Computed values

orthorhombic YNbIr<sub>2</sub>Sb<sub>2</sub> in Pmn2<sub>1</sub> by r2SCAN → elastic constant C<sub>11</sub> 243 GPa, elastic constant C<sub>12</sub> 96.3 GPa, elastic constant C<sub>13</sub> 101 GPa, elastic constant C<sub>22</sub> 220 GPa, elastic constant C<sub>23</sub> 92.8 GPa, elastic constant C<sub>33</sub> 238 GPa
cubic RhAsSe in P2<sub>1</sub>3 by r2SCAN → elastic constant C<sub>11</sub> 305 GPa, elastic constant C<sub>12</sub> 62.3 GPa, elastic constant C<sub>44</sub> 76.5 GPa
LBO (LiB3O5) in Pna21 by r2SCAN → elastic constant C<sub>44</sub> 74.0 GPa, elastic constant C<sub>55</sub> 87.6 GPa, elastic constant C<sub>66</sub> 42.3 GPa
monoclinic CaY<sub>4</sub>S<sub>7</sub> in Cm by r2SCAN → elastic constant C<sub>11</sub> 121 GPa, elastic constant C<sub>12</sub> 43.1 GPa, elastic constant C<sub>13</sub> 54.1 GPa, elastic constant C<sub>22</sub> 158 GPa, elastic constant C<sub>23</sub> 41.2 GPa, elastic constant C<sub>33</sub> 119 GPa
La2Hf2O7 in Cmc21 by r2SCAN → elastic constant C<sub>44</sub> 23.1 GPa, elastic constant C<sub>55</sub> 93.4 GPa, elastic constant C<sub>66</sub> 77.8 GPa
ferroelectric lithium tantalate by r2SCAN → elastic constant C<sub>11</sub> 241 GPa, elastic constant C<sub>12</sub> 53.7 GPa, elastic constant C<sub>13</sub> 85.1 GPa, elastic constant C<sub>33</sub> 285 GPa, elastic constant C<sub>44</sub> 95.5 GPa, elastic constant C<sub>14</sub> -7.4 GPa; vs experimental value: C11 = 228 GPa (single crystal), C12 = 47 GPa (single crystal, 298 K), C13 = 80 GPa (trigonal, single crystal, 293 K, ultrasonic), C33 = 275 GPa (single crystal, 298 K, constant field), C44 = 94 GPa (single crystal, 298 K, constant field)
tetragonal Na<sub>5</sub>Nd<sub>4</sub>Si<sub>4</sub>O<sub>16</sub>F in I-4 by r2SCAN → elastic constant C<sub>16</sub> 0.6 GPa
monoclinic ZrTiS<sub>6</sub> in Pm by r2SCAN+rVV10 and r2SCAN → elastic constant C<sub>11</sub> 110 GPa, elastic constant C<sub>12</sub> 22.7 GPa, elastic constant C<sub>13</sub> 11.3 GPa, elastic constant C<sub>22</sub> 164 GPa, elastic constant C<sub>23</sub> 17.5 GPa, elastic constant C<sub>33</sub> 54.4 GPa
monoclinic Ba<sub>3</sub>SrMg<sub>2</sub>Si<sub>4</sub>O<sub>14</sub> in Cm by r2SCAN → elastic constant C<sub>46</sub> -1.4 GPa
MgNiFe4O8 in R3m by r2SCAN+U and HSE06 → elastic constant C<sub>11</sub> 304 GPa, elastic constant C<sub>12</sub> 134 GPa, elastic constant C<sub>13</sub> 122 GPa, elastic constant C<sub>33</sub> 291 GPa, elastic constant C<sub>44</sub> 62.2 GPa, elastic constant C<sub>14</sub> 17.9 GPa
Ca2Al2O5 in Ima2 by r2SCAN → elastic constant C<sub>44</sub> 73.7 GPa, elastic constant C<sub>55</sub> 97.3 GPa, elastic constant C<sub>66</sub> 108 GPa
orthorhombic CdZn<sub>3</sub>O<sub>4</sub> in Pmn2<sub>1</sub> by r2SCAN → elastic constant C<sub>44</sub> 31.0 GPa, elastic constant C<sub>55</sub> 31.6 GPa, elastic constant C<sub>66</sub> 30.9 GPa